Simulation summary

formula	case	method	remark	result
amorphous SiO2 with 4.1 OH per nm²	tris(cyclopentadienyl)lanthanum adsorbed, 1.45 nm² cell	transition-state theory on rev-vdW-DF2//r2SCAN+rVV10	not checked against measurements; one patch of a glass that a learned potential made; the slab has a lower form	activation energy of non-dissociative desorption at 250 °C (Arrhenius) 1.28 eV; log10[k$_{des}$,mol (s⁻¹)] at 150 °C 2.6; log10[k$_{des}$,mol (s⁻¹)] at 250 °C 5.6; log10[k$_{des}$,mol (s⁻¹)] at 350 °C 7.6; log10[k$_{des}$,mol (s⁻¹)] at 450 °C 9.0
a-Si$_3$N$_4$ with 4.3 NH$_2$/nm² and 4.3 NH/nm²	tetrakis(dimethylamido)titanium adsorbed on a full inhibitor layer of acetic acid (bound by AcOH + NH2* → C2H3O2* + NH3; 4.3 per nm²), less one molecule per cell,, in-plane cell area 1.16 nm²	transition-state theory on optB88-vdW//r2SCAN+rVV10	not checked against measurements; one patch of a glass that a learned potential made; the slab has a lower form; with estimated vibrations	activation energy of non-dissociative desorption at 250 °C (Arrhenius) 0.97 eV; log10[k$_{des}$,mol (s⁻¹)] at 150 °C 7.3; log10[k$_{des}$,mol (s⁻¹)] at 250 °C 9.5; log10[k$_{des}$,mol (s⁻¹)] at 350 °C 11.0
clean (110) surface of tungsten	imidazole adsorbed, in-plane cell area 1.13 nm²	transition-state theory on r2SCAN+rVV10	-	activation energy of non-dissociative desorption at 250 °C (Arrhenius) 2.84 eV; log10 of the frequency factor for molecular desorption in s⁻¹ at 250 °C 19.1; log10[k$_{des}$,mol (s⁻¹)] at 150 °C -14.8; log10[k$_{des}$,mol (s⁻¹)] at 250 °C -8.3; log10[k$_{des}$,mol (s⁻¹)] at 350 °C -3.9; log10[k$_{des}$,mol (s⁻¹)] at 450 °C -0.8